{"compound": "LaAgCuZn₃", "space_group": "P6̄m2", "method": "r2SCAN+SOC", "D(E) averaged from about 0.4 eV below to about 0.4 eV above EF [states/eV per atom]": 0.470}
{"compound": "orthorhombic Cu2GeSe3", "space_group": "Imm2", "system": "Zn substituting for Cu, 10% Zn", "method": "HSE06 hybrid DFT", "D(E) averaged from about 0.4 eV below to about 0.4 eV above EF [states/eV per atom]": 0.094}
{"compound": "Fr2WOCl5", "space_group": "I4mm", "system": "N substituting for O, 1 in 4", "method": "r2SCAN+rVV10", "D(E) averaged from about 0.4 eV below to about 0.4 eV above EF [states/eV per atom]": 0.272}
{"compound": "PtNi6AgAl8", "space_group": "Cmmm", "system": "neutral Ni-on-Al antisite (8-fold site), 32-atom cell", "method": "DFT (PBEsol)", "D(E) averaged from about 0.4 eV below to about 0.4 eV above EF [states/eV per atom]": 0.444}
{"compound": "ZrCrGe", "space_group": "P31m", "method": "HSE06 hybrid DFT", "D(E) averaged from about 0.4 eV below to about 0.4 eV above EF [states/eV per atom]": 0.450, "DOS spin polarization near EF [%]": -30.40, "maximum spin magnetic moment on a single atom [Bohr magnetons]": 3.103}
{"compound": "Y₄Se₃O₂", "space_group": "C2/m", "system": "Te(Se) defect (6-fold site), 1 in 9", "method": "r2SCAN+rVV10+SOC", "D(E) averaged from about 0.4 eV below to about 0.4 eV above EF [states/eV per atom]": 0.322}
{"compound": "Pt16Au2Ag9", "space_group": "C2/m", "system": "far pair", "method": "MS1", "D(E) averaged from about 0.4 eV below to about 0.4 eV above EF [states/eV per atom]": 0.921}
{"compound": "ordered RuGe₀.₁₂₅Si₀.₈₇₅", "space_group": "P4/mmm", "system": "neutral V(Si) defect (site 1 of 5), 32-atom cell", "method": "MGGAC", "D(E) averaged from about 0.4 eV below to about 0.4 eV above EF [states/eV per atom]": 0.226}
{"compound": "Sc₃HfAl₈", "space_group": "R3m", "system": "Mg(Sc) defect (next to 12 Al, 1 Hf and 3 Sc), 1 in 12", "method": "DFT (PBEsol)", "D(E) averaged from about 0.4 eV below to about 0.4 eV above EF [states/eV per atom]": 0.507}
{"compound": "Sb₃Te₂Se₂", "space_group": "C2/m", "system": "S(Te) defect, 12.5% S", "method": "DFT-LDA", "D(E) averaged from about 0.4 eV below to about 0.4 eV above EF [states/eV per atom]": 0.369}
{"compound": "Sc₄Zn₃Al", "space_group": "R3̄m", "method": "r2SCAN meta-GGA", "D(E) averaged from about 0.4 eV below to about 0.4 eV above EF [states/eV per atom]": 0.653}
{"compound": "Ti₁₂Al₆CN₅", "space_group": "P3̄1m", "method": "DFT-LDA", "D(E) averaged from about 0.4 eV below to about 0.4 eV above EF [states/eV per atom]": 0.445}
{"compound": "MgPt₆Bi", "space_group": "P4/mmm", "system": "Ag(Pt) defect (next to 4 Mg and 8 Pt), 1 in 24", "method": "HSE06 hybrid DFT", "D(E) averaged from about 0.4 eV below to about 0.4 eV above EF [states/eV per atom]": 0.339}
{"compound": "Y₆RhZn", "space_group": "C2/m", "method": "DFT (PBEsol)", "D(E) averaged from about 0.4 eV below to about 0.4 eV above EF [states/eV per atom]": 1.223}
{"compound": "V₃Cr₅", "space_group": "P4/mmm", "system": "neutral Oᵢ defect, 32-atom cell", "method": "MS-PBEl", "D(E) averaged from about 0.4 eV below to about 0.4 eV above EF [states/eV per atom]": 0.630}
{"compound": "ordered ScSe₀.₈S₀.₂", "space_group": "I4/m", "system": "Te(Se) defect, 1 in 12", "method": "DFT (PBEsol)", "D(E) averaged from about 0.4 eV below to about 0.4 eV above EF [states/eV per atom]": 0.516}
{"compound": "Ca₂Pd₆As₃", "space_group": "P31m", "system": "neutral Ca(Pd) defect (10-fold site), 33-atom cell", "method": "r2SCAN meta-GGA", "D(E) averaged from about 0.4 eV below to about 0.4 eV above EF [states/eV per atom]": 0.344}
{"compound": "MnAu₂Al", "space_group": "P4/mmm", "system": "Ni(Mn) defect, 1 in 8", "method": "r2SCAN meta-GGA", "remark": "not the ground state", "D(E) averaged from about 0.4 eV below to about 0.4 eV above EF [states/eV per atom]": 0.384, "DOS spin polarization near EF [%]": -19.97, "total magnetization of the cell [Bohr magnetons]": 29.1, "maximum spin magnetic moment on a single atom [Bohr magnetons]": 4.232}
{"compound": "AuZn₅", "space_group": "P2₁/m", "method": "optB88-vdW", "D(E) averaged from about 0.4 eV below to about 0.4 eV above EF [states/eV per atom]": 0.257}
{"compound": "CrCuAl₂", "space_group": "P4/mmm", "method": "r2SCAN+rVV10", "D(E) averaged from about 0.4 eV below to about 0.4 eV above EF [states/eV per atom]": 0.458, "DOS spin polarization near EF [%]": 15.13, "maximum spin magnetic moment on a single atom [Bohr magnetons]": 2.625}
{"compound": "LaYGe₃", "space_group": "C2/c", "system": "Ca(Y) defect, 1 in 6", "method": "DFT (PBEsol)", "D(E) averaged from about 0.4 eV below to about 0.4 eV above EF [states/eV per atom]": 0.512}
{"compound": "CaMg₂Rh", "space_group": "Pnma", "system": "neutral V(Rh) defect, 32-atom cell", "method": "SCAN+rVV10", "D(E) averaged from about 0.4 eV below to about 0.4 eV above EF [states/eV per atom]": 0.488}
{"compound": "θ-TaN", "space_group": "P-6m2", "system": "B substituting for N, 1 in 18", "method": "r2SCAN+SOC", "D(E) averaged from about 0.4 eV below to about 0.4 eV above EF [states/eV per atom]": 0.274}
{"compound": "Ti₂Cu₃Si", "space_group": "P6₃/mmc", "method": "DFT-LDA", "D(E) averaged from about 0.4 eV below to about 0.4 eV above EF [states/eV per atom]": 1.171, "maximum spin magnetic moment on a single atom [Bohr magnetons]": 0.000}
{"compound": "TaRu₃IrCo₃", "space_group": "P4̄m2", "method": "r2SCAN+rVV10", "D(E) averaged from about 0.4 eV below to about 0.4 eV above EF [states/eV per atom]": 1.085}
{"compound": "V₂Ru₃Ir₃", "space_group": "P6̄m2", "system": "Au(Ir) defect, 1 in 9", "method": "r2SCAN+SOC", "D(E) averaged from about 0.4 eV below to about 0.4 eV above EF [states/eV per atom]": 0.941}
{"compound": "Nb₅W₄", "space_group": "I4/mmm", "method": "MS0", "D(E) averaged from about 0.4 eV below to about 0.4 eV above EF [states/eV per atom]": 0.772}
{"compound": "Ti2Nb3Ta2C7", "space_group": "Cm", "method": "DFT-LDA", "D(E) averaged from about 0.4 eV below to about 0.4 eV above EF [states/eV per atom]": 0.336}
{"compound": "Ti₂NbSn", "space_group": "P4₂/mmc", "system": "Hf(Nb) defect, 1 in 8", "method": "SOGGA11", "D(E) averaged from about 0.4 eV below to about 0.4 eV above EF [states/eV per atom]": 1.393}
{"compound": "Mg₆AuBi₂", "space_group": "P6̄2m", "system": "neutral Bi(Mg) defect (10-fold site), 27-atom cell", "method": "HSE06 hybrid DFT", "D(E) averaged from about 0.4 eV below to about 0.4 eV above EF [states/eV per atom]": 0.216}
{"compound": "Cu6ZnO8", "space_group": "Fm-3m", "system": "Al substituting for Zn, 1 in 4", "method": "r2SCAN meta-GGA", "D(E) averaged from about 0.4 eV below to about 0.4 eV above EF [states/eV per atom]": 0.443}
{"compound": "Rh₂Al₅", "space_group": "P6₃/mmc", "method": "DFT-LDA", "D(E) averaged from about 0.4 eV below to about 0.4 eV above EF [states/eV per atom]": 0.177}